DFT results

In experiments on MgAl2O4 (Fd-3m), the refractive index is 1.71 (spinel, at 589 nm, natural gem). At the HSEsol level, MgAl2O4 spinel (Fd-3m) (remark: of the electrons alone, at long wavelengths) shows a RI of 1.70 and an optical birefringence of 0.000.
Experiment gives BeAl2O4 (Pnma) a refractive index of 1.748 (chrysoberyl, natural mineral) and a size of the birefringence of 0.009 (chrysoberyl, single crystal, approximate). At the PBE+D3 level, BeAl2O4 (No. 62) (remark: of the electrons alone, at long wavelengths) shows a RI of 1.78 and an optical birefringence of 0.00849.
At the HSE06+D3 level, BiMn2O5 (Pbam) (remark: of the electrons alone, at long wavelengths) shows a RI of 2.49 and an optical birefringence of 0.260.
When ZnWO4 (P2/c) is measured, the refractive index is 2.2. At the PBE+D3 level, ZnWO4 (No. 13) (remark: of the electrons alone, at long wavelengths) shows a RI of 2.30 and an optical birefringence of 0.169.